Computed values

formula; case; theory; remark; result
amorphous SiO2 with 1.4 free OH per nm²; ligand transfer O* + PCl3 → O-PCl2* + Cl*, which hands Cl to a top Si atom (originally bonded to 4 O), 1.45 nm² cell; r2SCAN+rVV10; "not checked against measurements; one patch of a glass that a learned potential made; the site is in a strained three-membered ring; the surface is metastable, as it has a lower form"; "adsorption energy E_ads prior to reaction, with negative values for exothermic adsorption -0.49 eV; reaction energy relative to the separated reactants -1.61 eV; reaction energy from the separated reactants to the product, at the best site found -1.74 eV"
F-covered Si(111) with one adatom bound to each topmost Si; etch step (*Si)3SiF + H2O(g) → (*Si)3Si(OH) + HF(g) (H2O replacing F), 1.15 nm² slab model; r2SCAN+rVV10; not checked against measurements; "adsorption energy ΔE_ads of the unreacted species (more negative = more strongly bound) -0.29 eV; reaction energy from separated reactants to separated products 0.27 eV; adsorbed product complex energy with respect to the isolated reactants -0.02 eV; E_des of the gaseous product 0.29 eV"